Simulation summary

r2SCAN meta-GGA run on additional He atom in a-TaN, in one cell, at the most stable site, with nearby atoms N 2.16, N 2.30, N 2.33, N 2.41, Ta 2.49, Ta 2.65, Ta 2.97, Ta 3.01, Ta 3.06, Ta 3.09 Å away (remark: a learned potential made the glass) finished: Bader charge of He = -0.05 e, rough partial volume of He = 2.0 Å³, largest displacement of a host atom (one of N) = 0.14 Å
r2SCAN+rVV10 run on Si-rich a-SiN:H with 13 at.% H (Si52N56H16 model), one He atom, at rest in the deepest energy well of a single cell, centered 2.14 Å from the closest atom of the undisturbed matrix, with a closest contact of 2.16 Å between He and H (remark: the glass is a bond-switching model) finished: Bader charge of He = -0.02 e, largest displacement of an atom of the glass = 0.06 Å, strain energy of the glass = 0.00 eV
r2SCAN+rVV10 run on a-WO3, one He atom, saddle-point configuration at one amorphous cell's bottleneck, nearest atom 4.13 Å from the bottleneck center in the gas-free matrix, minimum penetrant–matrix distance He–O 4.14 Å (remark: a learned potential made the glass; its cells are open ones, with large voids; the barrier is only a lower bound for its path; a lower path may be missing; the top is approximate, as no saddle converged) finished: Bader charge of He = 0.00 e, largest displacement of an atom of the glass = 0.01 Å, strain energy of the glass = 0.00 eV